Simulation summary

| compound | symmetry | functional | result |
|---|---|---|---|
| LiURuO6 | P-31c | r2SCAN meta-GGA | distance between the nearest ruthenium and oxygen atoms 1.94 Å; distance between the nearest lithium and oxygen atoms 2.08 Å; distance between the nearest uranium and oxygen atoms 2.09 Å |
| Zr₈Ni₃Ag | P4/mmm, tetragonal | r2SCAN meta-GGA | distance between the nearest zirconium and nickel atoms 2.78 Å; distance between the nearest zirconium and silver atoms 3.03 Å |
| K₂Ce₂PuSe₆ | C2/m, monoclinic | r²SCAN+rVV10 | distance between the nearest plutonium and selenium atoms 2.89 Å; distance between the nearest cerium and selenium atoms 2.92 Å; distance between the nearest potassium and selenium atoms 3.32 Å |
| Fe2MnGe | Fm-3m | r2SCAN meta-GGA | distance between the nearest iron and germanium atoms 2.51 Å; distance between the nearest iron and manganese atoms 2.51 Å |
| LuTa3O9 | Pnma | r2SCAN meta-GGA | distance between the nearest tantalum and oxygen atoms 1.92 Å; distance between the nearest lutetium and oxygen atoms 2.31 Å |
| BaMgAu₄Sn₂ | R3̄m, rhombohedral | r2SCAN meta-GGA | distance between the nearest magnesium and gold atoms 2.78 Å; distance between the nearest gold and tin atoms 2.79 Å; distance between the nearest barium and gold atoms 3.43 Å |
| Y₂FeAl₄Ge₂ | I4/mmm, tetragonal | r2SCAN meta-GGA | distance between the nearest iron and aluminum atoms 2.43 Å; distance between the nearest aluminum and germanium atoms 2.82 Å; distance between the nearest yttrium and germanium atoms 2.95 Å |
| La₆Ge₂Bi | Immm, orthorhombic | r2SCAN meta-GGA | NN Ge–Ge separation 2.58 Å; distance between the nearest lanthanum and germanium atoms 3.08 Å; distance between the nearest lanthanum and bismuth atoms 3.43 Å |